Computed values

Task: estimate the r2SCAN+rVV10 result for the reaction Ru(C5H5)* + H2 → RuH(C5H5)* + H* (with that H on an atom that held the fragment) on amorphous Si3N4 with 4.3 NH2 and 4.3 NH per nm², carrying the product of N-H* + RuCp2 → N-Ru(C5H5)* + CpH (1.16 nm² cell) (remark: its edge-sharing tetrahedra may be unusually reactive; one patch of a glass that a learned potential made; the slab has a lower form).
Answer: length of the new H-N bond in the product 1.01 Å and length of the new Ru-H bond in the product 1.65 Å

Task: estimate the r2SCAN+rVV10 result for the reaction aniline → NHPh* + H* (by N-H scission, with the H going to the surface's N) on clean TiN(100) surface (1.16 nm² cell).
Answer: length of the new H-N bond in the product 1.04 Å